First-principles data

Task: estimate the r2SCAN result for chalcopyrite MgSiAs₂.
Answer: energy release (−ΔE) on reactive uptake of O₂ 9.31 eV per molecule and relative mass taken up as O₂ in the first step 12.7 %

Q: What does r²SCAN+rVV10 give for InGaSeS2 (Cmc21)?
A: The energy release (−ΔE) on reactive uptake of O₂ is 4.67 eV per molecule and the relative mass taken up as O₂ in the first step is 4.9 %.

Task: estimate the r²SCAN+rVV10 result for NbAg₃Te₄ (P4̄3m) (remark: the crystal is unstable).
Answer: energy release (−ΔE) on reactive uptake of O₂ 7.36 eV per molecule

Task: estimate the r²SCAN+rVV10 result for Zn₂TeSe (R3m) (remark: the crystal is unstable).
Answer: energy release (−ΔE) on reactive uptake of O₂ 4.77 eV per molecule

Q: What does r2SCAN give for Nb₃Ti₂B₆ (Cmmm) (species: O2)?
A: The energy release (−ΔE) on reactive uptake of O₂ is 10.37 eV per molecule and the relative mass taken up as O₂ in the first step is 2.0 %.

Q: What does r2SCAN give for Al₂InP₃ (Imm2)?
A: The energy release (−ΔE) on reactive uptake of O₂ is 9.06 eV per molecule and the relative mass taken up as O₂ in the first step is 18.3 %.